Computed values

[VASP (PBEsol)] ZnTe, doped with 10^17.7 cm⁻³ Cu and 10^17.5 cm⁻³ S, grown at 830 °C with anion share 0.8: common logarithm of the number of holes per cubic centimeter = 18.85, log10 of the compensating charge concentration in cm⁻³ = 12.29, log10 dopant solubility [cm^-3] = 20.39, supersaturation of the dopant = -0.664 eV
[VASP (PBEsol with hybrid band edges)] aluminum-doped 4H-SiC with a doping concentration of 10^17 cm⁻³, grown at 1600 °C and anion share 1: common logarithm of the number of holes per cubic centimeter = 15.26, log10 of the compensating charge concentration in cm⁻³ = 12.36, supersaturation of the dopant = -1.54 eV
[our DFT code (r²SCAN)] GaAs with an AlAs content of 32% and beryllium doping of 10^17.4 cm⁻³, for a growth temperature of 900 °C and an anion share of 0.5: common logarithm of the number of holes per cubic centimeter = 17.35, log10 of the compensating charge concentration in cm⁻³ = 12.3, supersaturation of the dopant = -1.23 eV
[VASP (PBEsol with hybrid band edges)] SnSe with Li impurities at 10^18.9 cm⁻³, grown at 450 °C under conditions corresponding to 1 on a scale from anion-poor (0) to anion-rich (1): common logarithm of the number of holes per cubic centimeter = 19.04, log10 of the compensating charge concentration in cm⁻³ = 14.34, log10 dopant solubility [cm^-3] = 19.62, supersaturation of the dopant = -0.194 eV
[HSE (25% exact exchange, 33% in cubic BN) defect energies in mass action] BAs with Be impurities at 10^18.8 cm⁻³, grown at 900 °C under conditions corresponding to 1 on a scale from anion-poor (0) to anion-rich (1): common logarithm of the number of holes per cubic centimeter = 18.80, supersaturation of the dopant = -0.0803 eV
[VASP (PBEsol with hybrid band edges)] 1700 °C-grown diamond (C) B-doped to 10^19.5 cm⁻³: common logarithm of the number of holes per cubic centimeter = 17.32, log10 dopant solubility [cm^-3] = 19.76, supersaturation of the dopant = -0.178 eV
[our DFT code (r²SCAN)] niobium-doped WS2 with a dopant concentration of 10^20.5 cm⁻³, annealed at 425 °C after growth at 1100 °C, an anion share of 0.75 and a hydrogen partial pressure of 10^−3.5 bar (remark: hydrogen from H2 or its compound with the anion, whichever gives it the lower chemical potential): common logarithm of the number of holes per cubic centimeter = 20.50, log10 dopant solubility [cm^-3] = 20.84, supersaturation of the dopant = -0.254 eV
[VASP (PBEsol with hybrid band edges)] SnS with Na impurities at 10^18.6 cm⁻³, grown at 500 °C under conditions corresponding to 1 on a scale from anion-poor (0) to anion-rich (1): common logarithm of the number of holes per cubic centimeter = 19.32, log10 of the compensating charge concentration in cm⁻³ = 12.45, supersaturation of the dopant = -0.438 eV
[HSE (25% exact exchange in Si, 33% in Ge) defect energies in mass action] Si, doped with 10^20.3 cm⁻³ Ga, grown at 850 °C: common logarithm of the number of holes per cubic centimeter = 20.30, supersaturation of the dopant = 0.438 eV
[VASP (PBEsol with hybrid band edges)] MoS2, doped with 10^20.7 cm⁻³ Nb, grown at 1100 °C with anion share 0.7: common logarithm of the number of holes per cubic centimeter = 20.70, acceptor ionisation energy = 0.177 eV, supersaturation of the dopant = 0.197 eV
[VASP (PBEsol)] WS2 with 5% WSe2, doped with 10^20.7 cm⁻³ Nb, grown at 1100 °C with anion share 0.65: common logarithm of the number of holes per cubic centimeter = 20.70, acceptor ionisation energy = 0.108 eV, supersaturation of the dopant = -0.134 eV
[VASP (PBEsol)] niobium-doped MoSe2 with a dopant concentration of 10^20.7 cm⁻³, annealed at 675 °C after growth at 1100 °C, an anion share of 0.75 and a hydrogen partial pressure of 10^−4 bar: common logarithm of the number of holes per cubic centimeter = 20.70, acceptor ionisation energy = 0.0840 eV, log10 dopant solubility [cm^-3] = 21.17, supersaturation of the dopant = -0.343 eV
[VASP (PBEsol with hybrid band edges)] 10^16 cm⁻³ Zn-doped CuGaSe2 from growth at 810 °C, Cu share 1 and anion share 1: common logarithm of the number of holes per cubic centimeter = 18.28, log10 of the compensating charge concentration in cm⁻³ = 20.3, supersaturation of the dopant = -1.28 eV
[VASP (PBEsol)] ZnTe doped to 10^17.5 atoms/cm³ with arsenic and to 10^17.4 atoms/cm³ with oxygen (grown at 700 °C, anion share 0): common logarithm of the number of holes per cubic centimeter = 17.49, log10 of the compensating charge concentration in cm⁻³ = 12.55, supersaturation of the dopant = 0.716 eV
[VASP (PBEsol with hybrid band edges)] InP incorporating 15% GaP and 10^19.2 magnesium atoms per cm³, grown at 1000 °C with anion share 0.8 under a hydrogen pressure of 10^−1.5 bar and subsequently heat-treated at 375 °C: common logarithm of the number of holes per cubic centimeter = 18.48, log10 dopant solubility [cm^-3] = 18.54, supersaturation of the dopant = 0.162 eV
[VASP (PBEsol)] GaSe, doped with 10^18.25 cm⁻³ P, grown at 650 °C with anion share 1: common logarithm of the number of holes per cubic centimeter = 17.82, log10 of the compensating charge concentration in cm⁻³ = 15.42, supersaturation of the dopant = 0.156 eV
[our DFT code (r²SCAN)] 4H-SiC, doped with 10^20.5 cm⁻³ Al, grown at 2000 °C with anion share 0.5 and 10^−1 bar of hydrogen, annealed at 1200 °C (remark: hydrogen from H2 or its compound with the anion, whichever gives it the lower chemical potential): common logarithm of the number of holes per cubic centimeter = 20.50, acceptor ionisation energy = 0.160 eV, supersaturation of the dopant = 0.0996 eV
[VASP (PBEsol with hybrid band edges)] Si with 45% Ge, doped with 10^19.87 cm⁻³ B, grown at 900 °C with 10^0 bar of hydrogen, annealed at 625 °C: common logarithm of the number of holes per cubic centimeter = 19.87, supersaturation of the dopant = 0.257 eV
[HSE (33% exact exchange) defect energies in mass action] zinc-doped GaAs with a dopant concentration of 10^20.2 cm⁻³, annealed at 500 °C after growth at 1000 °C, an anion share of 0.55 and a hydrogen partial pressure of 10^−2 bar: common logarithm of the number of holes per cubic centimeter = 20.19, log10 of the compensating charge concentration in cm⁻³ = 18.25
[VASP (PBEsol with hybrid band edges)] zinc-doped GaP with a dopant concentration of 10^16.8 cm⁻³, annealed at 500 °C after growth at 1000 °C, an anion share of 0 and a hydrogen partial pressure of 10^−2 bar: common logarithm of the number of holes per cubic centimeter = 16.78, log10 of the compensating charge concentration in cm⁻³ = 13.07, log10 dopant solubility [cm^-3] = 19.00, supersaturation of the dopant = -1.04 eV
[HSE (33% exact exchange) defect energies in mass action] AlSb-based mixed crystal with 10% AlAs and dopant densities of 10^19.78 silicon and 10^19.5 tellurium atoms per cm³, grown with anion share 0 at 900 °C: common logarithm of the number of holes per cubic centimeter = 19.41, log10 dopant solubility [cm^-3] = 19.62, supersaturation of the dopant = 0.139 eV
[VASP (PBEsol with hybrid band edges)] BP with 15% BAs, doped with 10^17.45 cm⁻³ Si, grown at 700 °C with anion share 0 and 10^−1 bar of hydrogen, annealed at 600 °C: common logarithm of the number of holes per cubic centimeter = 17.32, acceptor ionisation energy = 0.0771 eV, log10 of the compensating charge concentration in cm⁻³ = 14.53, supersaturation of the dopant = -0.108 eV
[our DFT code (r²SCAN)] SnS, doped with 10^20.5 cm⁻³ Na and 10^20.4 cm⁻³ Sb, grown at 700 °C with anion share 0.8: common logarithm of the number of holes per cubic centimeter = 20.37, acceptor ionisation energy = 0.00141 eV, log10 dopant solubility [cm^-3] = 20.89, supersaturation of the dopant = -0.00267 eV
[HSE (33% exact exchange) defect energies in mass action] beryllium-doped GaAs with a dopant concentration of 10^19.08 cm⁻³, annealed at 475 °C after growth at 800 °C, an anion share of 0.37 and a hydrogen partial pressure of 10^−1 bar: common logarithm of the number of holes per cubic centimeter = 19.08, log10 of the compensating charge concentration in cm⁻³ = 14.3